According to MACE-MPA-0 (machine-learned potential), hexagonal InZr₂ (P6₃/mmc, no. 194) has a formation energy of -0.27 eV/atom.
At the LDA level, orthorhombic S (C222₁, no. 20) (+1.5% biaxial strain in the (001) plane) shows a calculated band gap of 1.81 eV. When unstrained S (orthorhombic, Fddd) is measured, the band gap is 2.6 eV.
According to PBEsol+D3(BJ), CaZn7O8 (P3m1) has a hole mass (harmonic mean over directions) of 0.619 m_e.
According to PET-OMat-S (machine-learned potential), TiCoCuAl (Pmmm) has a volume of 13.1 Å³/atom.
At the LDA level, β-SrCN₂ shows a mean electron effective mass of 0.58 m_e.
At the SevenNet-l3i5 (machine-learned potential) level, monoclinic SnCuInS₃ (P2₁/m, no. 11) shows a lowest optical phonon at the zone centre (negative if imaginary) of 28.60 cm⁻¹.
According to SOGGA, monoclinic Al₃BNP₃ (Cm, no. 8) (remark: without LO-TO splitting) has a highest zone-center phonon frequency of 741 cm-1.
At the PBEsol level, Ag5In (P-62m) shows a bulk modulus of 110 GPa.